Simulation summary

tetragonal ScTiCu (P4/nmm, tetragonal) by DFT-r2SCAN → formation energy from the elements -0.11 eV/atom
monoclinic Cs2Na3LiP2 (Pm, monoclinic) by DFT-r2SCAN → formation energy from the elements -0.45 eV/atom
ZnPbHgSnS4 (Pmm2) by AM05 (remark: doubtful: it includes the strain energy of another functional's geometry) → formation energy from the elements -0.27 eV/atom
InLa2Zn3Al4 (P-4m2) by DFT (LDA) → formation energy from the elements -0.45 eV/atom
cubic YMgLa2 (Fm-3m, cubic) by r²SCAN+SOC → formation energy from the elements 0.01 eV/atom
Mg2RuIn (Imm2) by SCAN (remark: doubtful: it includes the strain energy of another functional's geometry) → formation energy from the elements -0.20 eV/atom
monoclinic Sr2Nb2O7 (C2/m, monoclinic) by DFT (LDA) → formation energy from the elements -3.20 eV/atom
monoclinic Cu5Sn (C2/m, monoclinic) by N12 → formation energy from the elements -0.04 eV/atom